Calculated properties

[r2SCAN molecular dynamics] F/Ge(100) at a coverage of 1.6 nm⁻² (substrate initially bare with p(2×2) buckled dimers), recoil ejection of GeF from the surface, GeF group with 3 Ge–Ge bonds to the solid and its Ge at 1.68 Å below the outermost atom, launched as a whole with 5.713 eV along the outward normal, 1.28 nm² surface cell, T = 0 K, single trajectory: peak restoring force F_max on GeF = 3.21 eV/Å, GeF height relative to its initial position at maximum force = 0.97 Å, emission angle θ with respect to the surface normal as the GeF comes clear = 31 °, in-plane COM kinetic energy of the outgoing GeF as it escapes the surface = 0.14 eV, kinetic energy of GeF in its center-of-mass frame as it clears the surface = 0.06 eV, slab kinetic energy at the moment of GeF escape = 0.40 eV